Relaxed structures from a DFT study of C on As's site at the B core of the 30° Shockley partial in BAs (F-43m)

They can include metastable forms and reference structures, such as a clean host or a free molecule. Learned potentials proposed many of the starting structures, and made any amorphous part.

The defect in the dipole's cell (As287B288C, charge +1), relaxed in r2SCAN:
576
Lattice="18.0959 -16.6167 0.8433 17.1672 16.6167 -0.6945 0 0 13.5337" pbc="T T T"
As 10.552 7.952 -0.268
B 12.527 8.635 -0.173
B 24.259 8.632 -0.214
As 12.542 10.72 -0.157
B 14.585 3.104 -0.054
As 14.53 5.175 -0.113
As 20.403 5.173 -0.089
B 16.487 5.863 -0.091
B 22.341 5.87 -0.134
As 16.465 7.935 -0.107
As 22.32 7.932 -0.146
B 18.421 8.621 -0.102
As 18.423 10.693 -0.082
B 14.519 11.397 -0.094
B 20.376 11.379 -0.1
As 18.518 2.409 -0.015
B 20.453 3.104 -0.039
As 14.563 13.473 -0.033
As 20.398 13.451 -0.047
B 16.537 14.166 -0.005
As 16.678 -0.354 0.091
B 12.806 0.333 0.08
B 18.613 0.339 0.072
B 22.649 -2.408 0.233
As 10.909 -0.386 0.153
B 10.942 -2.471 0.256
As 24.716 -5.841 0.382
B 9.052 -5.303 0.4
As 9.054 -3.282 0.396
As 26.678 -2.962 0.405
As 7.091 -5.94 0.495
B 26.678 -5.099 0.462
B 5.172 -2.475 0.603
As 5.22 -0.373 0.734
B 28.7 -2.369 0.769
B 3.334 0.351 0.816
As 34.752 -0.356 0.95
B 32.829 0.356 0.991
As 3.542 2.434 1.001
As 28.844 -0.292 1.148
B 5.549 3.111 1.079
As 5.594 5.191 1.155
B 29.105 3.194 1.294
As 29.136 5.241 1.322
B 7.58 5.856 1.319
B 9.564 8.668 1.386
As 9.65 2.364 1.5
As 27.174 2.534 1.499
As 11.566 5.17 1.496
As 23.326 5.176 1.539
B 25.242 5.928 1.456
As 13.518 7.942 1.536
As 25.235 7.97 1.457
B 11.611 3.091 1.566
B 23.366 3.097 1.58
As 17.474 5.172 1.612
B 13.532 5.864 1.558
B 19.421 5.861 1.602
As 19.397 7.929 1.587
B 15.483 8.627 1.58
B 21.344 8.617 1.557
As 15.494 10.702 1.6
As 21.34 10.68 1.574
B 17.456 11.39 1.62
As 8.092 -0.563 1.746
As 25.403 -0.308 1.723
B 21.555 0.346 1.736
As 15.583 2.411 1.665
As 21.439 2.413 1.656
B 17.529 3.101 1.665
As 17.494 13.464 1.676
B 19.453 14.159 1.671
As 15.784 -14.173 1.843
B 17.744 -13.474 1.836
As 13.758 -0.361 1.807
As 19.619 -0.352 1.767
B 9.905 0.312 1.811
B 15.692 0.341 1.775
As 17.795 -11.402 1.901
B 19.759 -10.712 1.921
As 19.779 -8.637 1.949
B 15.867 -7.943 1.944
As 15.854 -5.875 1.934
B 17.801 -5.184 1.924
As 17.758 -3.114 1.878
B 13.845 -2.432 1.888
B 19.703 -2.422 1.877
B 13.912 -10.694 1.955
As 13.92 -8.632 1.974
B 21.745 -7.949 1.993
As 21.74 -5.87 1.977
B 11.948 -5.209 1.99
B 23.703 -5.17 2.04
As 11.918 -3.142 1.95
As 23.674 -3.092 1.971
B 25.631 -2.356 2.035
As 25.695 -8.658 2.139
B 10.021 -7.977 2.078
As 10.017 -5.928 2.085
B 8.068 -2.57 2.078
As 27.675 -5.842 2.201
B 6.116 -5.256 2.211
As 6.126 -3.203 2.247
B 27.162 0.571 2.165
B 29.663 -5.194 2.367
As 29.708 -3.115 2.433
B 6.338 0.316 2.407
B 31.708 -2.442 2.513
As 2.378 -0.363 2.489
B 0.461 0.35 2.531
As 31.905 -0.356 2.674
B 30.035 0.358 2.742
As 6.551 2.384 2.766
As 30.083 2.459 2.914
B 28.167 5.93 3.033
B 8.577 3.028 3.093
B 26.205 3.296 3.143
As 8.577 5.138 3.057
As 26.207 5.299 3.134
As 10.553 7.952 3.115
B 10.554 5.853 3.15
B 22.347 5.863 3.244
As 22.323 7.93 3.235
B 12.529 8.632 3.212
B 24.262 8.635 3.173
As 12.545 10.715 3.227
As 12.625 2.402 3.309
As 24.332 2.451 3.283
B 14.581 3.101 3.333
B 20.459 3.104 3.344
As 14.528 5.174 3.272
As 20.407 5.172 3.295
B 16.486 5.862 3.295
As 16.465 7.935 3.278
B 18.422 8.622 3.284
As 18.426 10.695 3.303
B 14.52 11.394 3.294
B 20.381 11.381 3.285
As 20.412 13.456 3.336
B 24.372 0.367 3.381
As 18.524 2.41 3.37
As 14.568 13.469 3.356
B 16.54 14.165 3.386
As 18.7 -14.176 3.515
B 20.675 -13.478 3.544
As 16.698 -0.352 3.475
As 22.491 -0.339 3.47
B 12.75 0.333 3.486
B 18.635 0.341 3.456
B 14.848 -13.459 3.564
As 14.882 -11.391 3.623
As 20.732 -11.404 3.613
B 16.831 -10.703 3.605
As 16.845 -8.633 3.631
B 18.799 -7.945 3.637
As 18.788 -5.873 3.626
B 14.874 -5.187 3.627
B 20.743 -5.185 3.649
As 14.834 -3.119 3.583
As 20.702 -3.114 3.595
B 10.929 -2.458 3.644
B 16.771 -2.422 3.558
B 22.65 -2.409 3.617
As 10.814 -0.393 3.558
B 22.709 -10.724 3.678
As 11.005 -8.644 3.743
As 22.733 -8.64 3.7
B 12.946 -7.946 3.678
As 12.935 -5.885 3.67
B 24.708 -7.953 3.797
As 24.715 -5.856 3.763
B 9.027 -5.235 3.79
As 9.015 -3.169 3.789
As 26.706 -3.035 3.798
As 7.086 -5.928 3.883
B 26.691 -5.139 3.853
B 5.201 -2.481 3.987
B 27.233 0.568 3.999
B 28.739 -2.398 4.115
As 5.332 -0.393 4.098
B 3.4 0.341 4.179
As 34.758 -0.358 4.361
As 29.001 -0.321 4.366
B 32.851 0.355 4.398
As 3.553 2.427 4.379
B 5.554 3.103 4.453
As 5.596 5.186 4.534
B 29.138 3.203 4.631
As 27.22 2.523 4.707
As 29.149 5.248 4.689
B 7.582 5.852 4.702
B 25.245 5.929 4.85
B 9.565 8.658 4.775
As 9.623 2.355 4.89
As 11.558 5.167 4.882
As 23.323 5.194 4.937
B 13.528 5.861 4.943
As 13.515 7.94 4.921
As 25.238 7.972 4.852
B 21.345 8.61 4.942
As 25.541 -0.285 5.017
As 15.589 2.411 5.048
As 21.441 2.418 5.049
B 11.598 3.083 4.952
B 17.533 3.101 5.049
B 23.362 3.128 4.978
As 17.477 5.171 4.997
B 19.424 5.859 4.987
As 19.398 7.926 4.972
B 15.482 8.625 4.965
As 15.493 10.701 4.986
As 21.338 10.674 4.961
B 17.457 11.389 5.005
B 15.707 0.341 5.15
As 17.497 13.464 5.063
B 19.457 14.159 5.054
As 15.793 -14.17 5.23
B 17.748 -13.47 5.226
As 13.778 -0.36 5.173
As 19.615 -0.351 5.181
B 9.799 0.301 5.248
B 21.545 0.35 5.157
As 17.798 -11.398 5.287
B 13.921 -10.688 5.331
B 19.76 -10.709 5.307
As 19.781 -8.634 5.333
B 15.871 -7.939 5.328
As 15.856 -5.872 5.32
B 17.803 -5.182 5.31
As 11.922 -3.142 5.327
As 17.761 -3.112 5.265
As 23.689 -3.085 5.348
B 13.849 -2.431 5.267
B 19.708 -2.421 5.266
As 13.925 -8.628 5.357
B 10.024 -7.975 5.449
B 21.747 -7.947 5.377
As 10.019 -5.928 5.448
As 21.745 -5.867 5.359
B 11.951 -5.208 5.368
B 23.711 -5.169 5.419
B 25.654 -2.35 5.389
As 25.695 -8.664 5.523
B 8.042 -2.563 5.547
As 27.675 -5.86 5.591
B 6.112 -5.262 5.604
As 6.113 -3.212 5.651
B 29.66 -5.203 5.751
As 29.704 -3.125 5.81
B 6.228 0.333 5.85
B 31.696 -2.442 5.898
As 8.033 -0.559 5.911
As 2.399 -0.363 5.864
B 0.475 0.349 5.915
As 31.848 -0.349 6.062
B 29.943 0.391 6.091
As 6.526 2.396 6.161
As 30.056 2.471 6.285
As 8.572 5.14 6.445
B 28.178 5.924 6.407
B 8.567 3.033 6.482
B 26.257 3.166 6.467
As 26.242 5.23 6.498
B 10.551 5.855 6.539
As 10.549 7.956 6.505
B 22.346 5.862 6.64
As 22.323 7.927 6.626
B 12.526 8.634 6.597
B 24.261 8.629 6.562
As 12.539 10.717 6.614
As 12.633 2.403 6.687
As 24.36 2.445 6.667
B 14.585 3.104 6.714
B 20.461 3.102 6.735
As 14.53 5.176 6.655
As 20.407 5.171 6.683
B 16.487 5.863 6.678
As 16.465 7.935 6.662
B 18.421 8.621 6.667
As 18.423 10.692 6.688
B 14.515 11.397 6.678
B 20.376 11.378 6.669
As 14.559 13.474 6.743
As 20.398 13.45 6.723
B 12.805 0.333 6.847
B 24.55 0.398 6.769
As 18.525 2.409 6.759
B 16.534 14.165 6.771
As 18.704 -14.177 6.9
B 14.837 -13.462 6.946
B 20.68 -13.481 6.926
B 16.769 -2.422 6.944
As 10.909 -0.386 6.92
As 16.689 -0.352 6.869
As 22.6 -0.342 6.853
B 18.632 0.34 6.857
As 14.878 -11.392 7.005
As 20.733 -11.406 6.996
B 16.83 -10.704 6.989
As 16.845 -8.632 7.015
B 18.801 -7.943 7.021
As 18.793 -5.87 7.01
B 14.871 -5.187 7.011
B 20.752 -5.18 7.032
As 14.831 -3.118 6.967
As 20.717 -3.106 6.979
B 10.942 -2.471 7.024
B 22.679 -2.411 7.004
B 22.711 -10.728 7.06
As 11.002 -8.64 7.125
As 22.734 -8.642 7.084
B 12.946 -7.947 7.061
As 12.93 -5.885 7.055
As 24.712 -5.858 7.148
B 24.707 -7.955 7.181
B 9.052 -5.303 7.169
B 26.683 -5.141 7.237
As 9.053 -3.282 7.164
As 26.691 -3.036 7.178
As 7.091 -5.941 7.269
B 5.172 -2.476 7.374
B 28.707 -2.421 7.487
As 5.22 -0.374 7.507
B 3.334 0.35 7.592
As 34.74 -0.357 7.747
As 28.91 -0.346 7.704
B 32.805 0.354 7.787
As 3.541 2.434 7.772
B 5.548 3.111 7.849
As 5.593 5.191 7.924
B 29.135 3.202 8.024
B 27.208 0.564 8.149
As 29.145 5.248 8.075
B 7.579 5.856 8.089
As 27.209 2.554 8.186
B 25.262 5.891 8.223
As 25.245 7.949 8.227
B 9.559 8.672 8.165
As 9.649 2.365 8.267
B 11.61 3.091 8.333
As 11.565 5.171 8.264
As 23.335 5.174 8.326
B 13.531 5.865 8.326
As 13.515 7.944 8.306
B 15.481 8.628 8.348
B 21.344 8.616 8.326
As 21.341 10.679 8.342
As 15.584 2.41 8.433
As 21.458 2.411 8.432
B 17.53 3.101 8.434
B 23.385 3.097 8.379
As 17.475 5.171 8.38
B 19.422 5.86 8.371
As 19.398 7.928 8.355
As 15.49 10.704 8.37
B 17.454 11.39 8.389
As 17.491 13.464 8.448
B 19.45 14.159 8.441
As 8.093 -0.563 8.513
B 15.69 0.34 8.544
B 21.623 0.349 8.549
As 15.775 -14.174 8.615
B 17.74 -13.475 8.609
As 17.765 -3.11 8.645
B 19.715 -2.421 8.648
As 13.757 -0.361 8.573
As 19.657 -0.352 8.562
As 25.503 -0.328 8.637
B 9.905 0.313 8.577
As 17.793 -11.402 8.671
B 13.919 -10.693 8.716
B 19.758 -10.712 8.69
As 13.923 -8.631 8.74
As 19.78 -8.636 8.717
B 15.87 -7.941 8.711
As 15.857 -5.873 8.702
As 21.744 -5.868 8.745
B 17.806 -5.181 8.692
As 11.917 -3.143 8.718
As 23.687 -3.093 8.746
B 13.844 -2.433 8.655
B 10.025 -7.983 8.846
B 21.747 -7.948 8.761
B 11.948 -5.211 8.758
B 23.711 -5.173 8.808
B 8.068 -2.57 8.845
B 25.667 -2.386 8.807
As 25.692 -8.659 8.91
As 10.017 -5.932 8.853
As 27.661 -5.835 8.99
B 6.117 -5.256 8.981
As 6.128 -3.203 9.016
B 29.65 -5.194 9.136
As 29.682 -3.116 9.204
B 6.342 0.316 9.175
B 31.674 -2.441 9.283
As 2.371 -0.363 9.265
B 0.448 0.349 9.311
As 31.775 -0.351 9.457
B 29.823 0.39 9.524
As 6.553 2.385 9.533
As 30.03 2.461 9.69
As 8.577 5.138 9.825
B 28.172 5.911 9.799
B 8.577 3.028 9.861
B 26.22 3.197 9.927
As 26.23 5.24 9.905
B 10.553 5.855 9.919
As 10.55 7.955 9.886
B 24.267 8.624 9.939
As 14.527 5.174 10.038
B 22.349 5.868 10.018
As 16.465 7.935 10.044
As 22.323 7.931 10.004
B 12.524 8.639 9.98
B 18.421 8.622 10.049
As 12.535 10.725 10
As 12.624 2.401 10.074
As 18.527 2.409 10.137
As 24.355 2.409 10.099
B 14.579 3.101 10.099
B 20.464 3.102 10.115
As 20.409 5.171 10.062
B 16.485 5.862 10.061
As 18.426 10.694 10.069
B 14.512 11.4 10.06
B 20.381 11.382 10.051
As 14.549 13.477 10.127
As 20.413 13.455 10.102
As 16.696 -0.353 10.239
B 18.634 0.339 10.224
B 16.523 14.166 10.152
As 18.693 -14.177 10.287
B 14.822 -13.472 10.335
B 20.672 -13.478 10.313
As 14.833 -3.122 10.349
B 16.771 -2.424 10.324
As 10.813 -0.394 10.324
As 22.617 -0.347 10.3
B 12.747 0.332 10.251
As 14.867 -11.4 10.392
As 20.73 -11.404 10.382
B 16.823 -10.709 10.374
B 22.708 -10.722 10.446
As 16.841 -8.636 10.399
B 12.944 -7.954 10.446
B 18.798 -7.945 10.405
As 12.933 -5.891 10.438
As 18.791 -5.872 10.394
B 14.872 -5.191 10.393
B 20.75 -5.179 10.418
As 20.71 -3.107 10.362
B 10.928 -2.459 10.411
B 22.664 -2.411 10.399
As 11.004 -8.656 10.511
As 22.733 -8.637 10.47
As 24.709 -5.85 10.54
B 24.623 0.32 10.459
B 24.705 -7.949 10.569
As 7.09 -5.935 10.649
B 9.028 -5.239 10.557
B 26.663 -5.108 10.648
As 9.015 -3.171 10.556
As 26.658 -2.981 10.612
B 5.202 -2.48 10.753
B 28.685 -2.408 10.886
As 5.335 -0.393 10.863
B 3.405 0.341 10.943
As 34.707 -0.357 11.125
As 3.554 2.427 11.145
As 28.733 -0.337 11.175
B 32.766 0.356 11.174
B 5.555 3.105 11.22
As 5.597 5.187 11.301
B 29.08 3.147 11.429
As 29.116 5.215 11.469
B 7.582 5.854 11.469
B 9.562 8.667 11.543
B 26.801 0.412 11.615
As 27.13 2.47 11.61
As 11.559 5.165 11.648
B 25.254 5.9 11.622
As 25.243 7.953 11.614
As 9.624 2.355 11.656
B 11.598 3.082 11.718
As 23.323 5.19 11.704
B 13.528 5.861 11.708
As 13.515 7.941 11.687
As 19.397 7.928 11.737
B 15.481 8.626 11.729
B 21.343 8.614 11.707
As 15.492 10.702 11.749
As 21.338 10.676 11.726
As 15.586 2.41 11.812
As 21.445 2.413 11.815
B 17.53 3.102 11.813
B 23.366 3.129 11.761
As 17.475 5.171 11.761
B 19.422 5.86 11.751
B 17.456 11.39 11.768
As 17.495 13.464 11.823
B 19.455 14.159 11.816
As 13.773 -0.361 11.937
As 19.615 -0.354 11.933
B 15.7 0.34 11.911
B 21.549 0.34 11.922
As 15.764 -14.174 12.004
B 17.733 -13.474 11.993
As 17.758 -3.116 12.029
B 13.847 -2.433 12.032
B 19.703 -2.424 12.03
C 25.473 -0.315 12.007
B 9.8 0.3 12.015
As 17.79 -11.401 12.055
B 13.9 -10.713 12.104
B 19.757 -10.708 12.074
As 13.913 -8.644 12.126
As 19.782 -8.629 12.101
B 15.862 -7.95 12.096
B 21.752 -7.935 12.145
As 15.851 -5.88 12.086
As 21.755 -5.848 12.13
B 11.95 -5.212 12.135
B 17.799 -5.187 12.076
As 11.921 -3.144 12.093
As 23.703 -3.028 12.124
B 25.598 -2.031 12.132
B 10.024 -7.983 12.216
As 10.019 -5.934 12.214
B 23.728 -5.131 12.193
As 25.694 -8.661 12.291
B 8.043 -2.563 12.312
As 27.666 -5.845 12.365
B 6.112 -5.262 12.366
As 6.114 -3.212 12.414
B 29.649 -5.184 12.524
As 29.675 -3.099 12.6
As 2.397 -0.363 12.617
B 6.23 0.334 12.614
B 31.67 -2.436 12.667
As 8.034 -0.559 12.677
B 0.471 0.351 12.663
As 31.749 -0.344 12.844
B 29.784 0.391 12.94
As 6.527 2.396 12.927
As 30.017 2.461 13.088
B 8.568 3.033 13.248
As 8.573 5.14 13.21
B 28.163 5.915 13.189
B 24.594 0.274 13.338
B 26.225 3.175 13.333
As 26.226 5.229 13.299
B 10.552 5.853 13.302
As 24.354 2.389 13.414
As 12.634 2.402 13.454
As 22.588 -0.344 13.594
As 18.702 -14.177 13.661
B 14.812 -13.472 13.721
B 20.68 -13.479 13.688
As 14.828 -3.12 13.733
As 20.704 -3.111 13.746
B 16.765 -2.424 13.708
As 14.864 -11.401 13.777
As 20.734 -11.405 13.761
B 16.821 -10.71 13.756
B 22.712 -10.724 13.826
As 16.84 -8.638 13.782
B 12.94 -7.952 13.83
B 18.796 -7.946 13.787
As 12.928 -5.889 13.821
As 18.788 -5.874 13.776
B 14.868 -5.19 13.777
B 20.744 -5.182 13.8
As 10.997 -8.647 13.895
As 22.736 -8.637 13.85
B 24.709 -7.944 13.947
